MnFe$_{8}$ in I4/mmm by DFT-r2SCAN -> net moment 2.12 μB per atom
orthorhombic TiNiSi in Pnma, neutral Ti vacancy, 24-atom cell, from the pure elements by DFT-HSE06 (remark: doubtful: it includes the strain energy of another functional's geometry) -> defect formation energy 4.18 eV
AcFBrI in R3m by r2SCAN+D3(BJ) -> mean electron mass 0.70 electron masses
AuAsTe in P$\bar{1}$ by DFT-PBEsol -> lattice constant a 4.085 Å, lattice constant b 5.917 Å, lattice constant c 6.655 Å, density 9.181 g/cm³, mean distance to the nearest neighbour 2.579 Å, shortest distance between two atoms 2.512 Å